DFT-HSE06 run on Si dangling bond (backed by three O) with added OH near the interface of SiO2 on Si(001), 3.1 Å from interface 1 on the amorphous SiO2 side (remark: one site in one model; the site was built around H, so may be tight; a lower structure may be missing; not checked against measurements) finished: binding energy (positive if bound) relative to a free OH radical (charge 0 before and after) = 6.12 eV, binding energy (positive if bound) relative to a free OH radical (Fermi level at the VBM of Si) = 5.87 eV, binding energy (positive if bound) relative to a free OH radical (Fermi level at mid-gap of Si) = 6.12 eV, binding energy (positive if bound) relative to a free OH radical (Fermi level at the CBM of Si) = 6.12 eV
DFT-r2SCAN run on interfacial P in the Ir(111)/Ti-TiN(111) coincidence interface (Ti-terminated TiN), solute occupying an Ir site 1.2 Å from the interface plane, one per 1.02 nm², surface cells matched 16:13, rotated by 13.9°, TiN strained 0.8% and 0.8% (remark: not checked against measurements; an idealized interface, with no sites tried inside the TiN) finished: segregation energy from a substitutional site in bulk Ir (negative if bound) = -1.06 eV
harmonic transition-state theory on RPBE//rev-vdW-DF2 run on HfN(100) surface step HfNBr2(a) → HfBr2(a) + N(a) (Hf/N-terminated face) (remark: the program warned about an electronic state) finished: log10 of the forward rate constant in s⁻¹ (200 °C) = -20.6, log10 of the forward rate constant in s⁻¹ (300 °C) = -14.8, log10 of the forward rate constant in s⁻¹ (400 °C) = -10.7, log10 of the backward rate constant in s⁻¹ (300 °C, per site at unit coverages) = 6.4
r2SCAN ΔSCF on r2SCAN+rVV10 geometries run on pristine TiN (100) facet, C atom (bonded to 2 O and C, and to N of the surface) of intact adsorbed tBuCOOH, surface coverage 0.86 nm⁻² (remark: its lab check passed, but had no case like this; at best metastable, as a reacted form is lower; the hole is probably overscreened in this small cell) finished: core-level C 1s binding energy (from the Fermi level, calibrated to one measured line) = 288.58 eV
ωB97M-V//ωB97X-D3(BJ) run on gas-phase dissociative electron attachment e⁻ + Se(SMe)2 → Se(SMe) + SMe⁻ (remark: not checked against measurements) finished: thermochemical threshold energy at 0 K = 0.30 eV
RPBE-D3//r2SCAN+rVV10 run on OH adsorbed on hydroxylated wurtzite ZnO(10-10), with 3.0 terminal OH, 3.0 bridging OH and 3.0 H2O per nm², molecular adsorbate, areal density 0.75 nm⁻² (remark: not checked against measurements; the gap nearly closes, so it's sensitive to the cell and method; at best metastable, as a reacted form is lower in r2SCAN+rVV10) finished: adsorption energy (negative if bound) = -0.87 eV
DFT-r2SCAN run on Al3Ni in Pnma, r2SCAN structure, axes c < a < b finished: ballistic conductance per area (across the (001) plane) = 0.481 ×10¹⁵ S/m², ballistic conductance per area (across the (100) plane) = 0.431 ×10¹⁵ S/m², ballistic conductance per area (across the (010) plane) = 0.543 ×10¹⁵ S/m², ballistic conductance per area (across the (110) plane) = 0.497 ×10¹⁵ S/m², ballistic conductance per area (across the (101) plane) = 0.463 ×10¹⁵ S/m², ballistic conductance per area (across the (011) plane) = 0.495 ×10¹⁵ S/m²
RPBE//rev-vdW-DF2 run on decomposition of adsorbed SiHN(CH3)2 to adsorbed N(CH3)2 and adsorbed SiH on Co/Si-terminated CoSi(100) finished: activation barrier from the adsorbed reactant = 0.84 eV
HSE06 on r2SCAN geometries run on InGaZnO4 in the amorphous phase, O atom (bonded to 1 In, 1 Ga and 1 Zn at 1.80 to 2.18 Å), quenched sample no. 1, free of defects (remark: such values missed their lab check; a learned potential made the glass) finished: quadrupole coupling C_Q of ¹⁷O = 4.79 MHz
transition-state theory on rev-vdW-DF2//r2SCAN+rVV10 run on W(110) (clean surface), reaction Hhfac → hfac* + H* (by O-H scission; Hhfac = hexafluoroacetylacetone (enol)), in-plane cell area 1.13 nm², pressure of the gas 10 Pa (remark: this method missed its lab check on sticking probabilities) finished: Arrhenius activation energy of the reaction from the adsorbed state (250 °C) = 0.75 eV, log10 of the rate constant of the reaction from the adsorbed state in s⁻¹ (250 °C) = 6.5, log10 of the reverse rate constant in s⁻¹ (250 °C) = -7.0, log10 of the reaction probability per collision (250 °C) = 0.0
HSE06 on r2SCAN geometries run on amorphous Ga-Zn mixed oxide with a molar Ga-to-Zn ratio of 5:1, Ga atom (neighbours O at 1.79, 1.84 and 1.90 Å; nearest metal Ga at 2.66 Å; 2.11 Å from the defect) with the most spin in its sphere at an O vacancy (charge +1; the missing O was bonded to 3 Ga; nearest metals Ga at 1.9 Å, Ga at 2.1 Å, Ga at 2.4 Å, Ga at 2.4 Å and Ga at 3.2 Å) (remark: not checked against measurements; a learned potential made the glass; this method's Ga and In couplings were 30 to 70% too small in two measured radicals; the isotropic part lacks core polarization; this form is never the stable one in HSE06) finished: isotropic ⁶⁹Ga hyperfine coupling = 1094 MHz, principal ⁶⁹Ga hyperfine value (smallest in size) = 1025 MHz, principal ⁶⁹Ga hyperfine value (middle in size) = 1028 MHz, principal ⁶⁹Ga hyperfine value (largest in size) = 1228 MHz
HSE06-D3(BJ)//r2SCAN+rVV10 run on otherwise pristine Si(001)-2×1 surface except for one P atom located just underneath the site, reaction SiH2Cl* → SiH2* + Cl* (decomposition of an adsorbed fragment; the group's Cl moves to a surface Si atom that is three or more bonds from its site, and its Si atom bonds to a surface Si atom that is two bonds from its site) at the two atoms of one dimer (Si-SiH2Cl and Si-Cl), 2.36 nm² simulation cell (remark: r2SCAN+rVV10 missed its lab check on barriers; a state with two lone dangling bonds may have a lower, spin-polarized form) finished: activation barrier = 0.47 eV
detailed balance with unit sticking on rev-vdW-DF2 run on Al(CH3)F2* on Mo(111) (remark: this method missed its lab check on binding energies) finished: log10 of the desorption rate constant in s⁻¹ (200 °C) = -13.5, log10 of the desorption rate constant in s⁻¹ (300 °C) = -8.0, log10 of the desorption rate constant in s⁻¹ (400 °C) = -4.2
ωB97X-D3(BJ) run on gaseous TaCl2Br⁻, quartet, anion of: bromodichlorotantalum finished: harmonic wavenumber (mode 1 of 6 in ascending order) = 39 cm-1, harmonic wavenumber (mode 2 of 6 in ascending order) = 54 cm-1, harmonic wavenumber (mode 3 of 6 in ascending order) = 71 cm-1, harmonic wavenumber (mode 4 of 6 in ascending order) = 225 cm-1, harmonic wavenumber (mode 5 of 6 in ascending order) = 326 cm-1, harmonic wavenumber (mode 6 of 6 in ascending order) = 332 cm-1
r2SCAN + SOC run on cubic Au3Cd in Pm-3m, #221 (remark: not checked against measurements) finished: ballistic conductance per area (across the (001) plane) = 0.811 ×10¹⁵ S/m², ballistic conductance per area (across the (110) plane) = 0.853 ×10¹⁵ S/m², ballistic conductance per area (across the (111) plane) = 0.827 ×10¹⁵ S/m², ballistic conductance per area (mean over all planes) = 0.830 ×10¹⁵ S/m²
HISS run on Ge (germanium), antimony–vacancy pair (E center) (Sb_Ge–v_Ge), overall spin moment 1 μB when the defect charge is 0, 2 μB when it is -1 (remark: the spin is unsure; the carrier changes its orbital on the way; such barriers missed their lab check, and real ones can be far lower) finished: Marcus capture barrier (electron capture at charge 0) = 1.00 eV, Marcus capture barrier (hole capture at charge -1) = 0.09 eV